Calculated properties

BeMg3S3Se (R3m) | PET-OMAD-S (machine-learned potential) | shear modulus (VRH average) 17.54 GPa | Hill-averaged Young's modulus 47.85 GPa | C11 82.37 GPa | C12 44.43 GPa | C13 39.79 GPa | C33 118.2 GPa
CuCd3 (Pm-3m) | PET-OMat-S (machine-learned potential) | shear modulus (VRH average) 17.55 GPa | Hill-averaged Young's modulus 48.47 GPa | C11 81.61 GPa | C12 60.80 GPa | C44 24.91 GPa | Voigt-Reuss-Hill Poisson ratio ν_VRH 0.381
Na6SnWO8 (P2) | PET-MAD-S 1.6 (machine-learned potential) | shear modulus (VRH average) 45.67 GPa | Hill-averaged Young's modulus 112.8 GPa
monoclinic NbTa2C3 (C2/m, monoclinic) | SevenNet-l3i5 (machine-learned potential) | shear modulus (VRH average) 159.2 GPa | Hill-averaged Young's modulus 408.7 GPa
tetragonal TaPd3 (I4/mmm, tetragonal), same cell size and shape as Pd3Cu | EAM (force field) | shear modulus (VRH average) 64.59 GPa | Hill-averaged Young's modulus 182.9 GPa | C11 380.5 GPa | C12 350.6 GPa | C13 345.7 GPa | C33 418.4 GPa
austenite (Fe) | SevenNet-l3i5 (machine-learned potential) (remark: doubtful: the cell is unstable against strain in DFT) | shear modulus (VRH average) 68.73 GPa | Hill-averaged Young's modulus 173.7 GPa | C11 138.8 GPa | C12 114.0 GPa | C44 174.1 GPa; vs expt.: Young's modulus 120 GPa (austenite (fcc), 1185 K, dynamic technique), C11 154 GPa (γ (fcc), single crystal, 1428 K, adiabatic, approximate), C12 122 GPa (γ (fcc), single crystal, 1428 K, adiabatic, approximate), C44 77 GPa (fcc, 1428 K); Fe (Im-3m): shear modulus 81.6 GPa (293 K, soft)
rhombohedral Al7Ag (R-3m, rhombohedral) | EAM (force field) | shear modulus (VRH average) 27.17 GPa | Hill-averaged Young's modulus 73.57 GPa | C11 123.0 GPa | C12 66.74 GPa | C13 63.02 GPa | C33 123.7 GPa
orthorhombic GaIn2Sb2P (Imm2, orthorhombic) | MACE-MPA-0 (machine-learned potential) | shear modulus (VRH average) 21.37 GPa | Hill-averaged Young's modulus 55.94 GPa | Voigt-Reuss-Hill Poisson ratio ν_VRH 0.309 | H_V (empirical estimate) 3.227 GPa | longitudinal wave speed c_L in a polycrystal 3.853 km s⁻¹ | v_t (polycrystal) 2.026 km s⁻¹